When fcc Ag Σ9 (221)[1-10] symmetrical tilt grain boundary with Te impurity (one Ag atom replaced by solute per 0.76 nm² of GB, 0.6 Å from the boundary plane) is calculated with r2SCAN meta-GGA (remark: this method missed its lab check), the segregation energy from a substitutional site in bulk Ag (negative if bound) is -0.34 eV.